Simulation summary

At the B3LYP-D4/C-PCM with 12 explicit outer waters level, the aqueous [Co(NH3)4(H2O)2]²⁺ ion (S = 3/2 state in an octahedral environment) shows a mean coordination bond length ⟨Co–NH3⟩ of 2.162 angstrom, a Co–water bond distance (avg.) of 2.236 angstrom, a number of H-bonds donated to outer-shell waters of 8 and a total number of HBs accepted from the outer solvating waters of 2.
At the B3LYP-D4/C-PCM with 12 explicit outer waters level, aqueous [Co(NH3)3(H2O)3]³⁺ (octahedral, singlet) (remark: a species may have a lower form) shows a mean coordination bond length ⟨Co–NH3⟩ of 1.936 angstrom, a Co–water bond distance (avg.) of 1.964 angstrom, a number of H-bonds donated to outer-shell waters of 10 and a total number of HBs accepted from the outer solvating waters of 1.
At the B3LYP-D4/C-PCM with 12 explicit outer waters level, the triply charged cation [Co(NH3)6]³⁺ in water (octahedral, S = 0) shows a mean coordination bond length ⟨Co–NH3⟩ of 1.977 angstrom, a number of H-bonds donated to outer-shell waters of 10 and a total number of HBs accepted from the outer solvating waters of 0.00.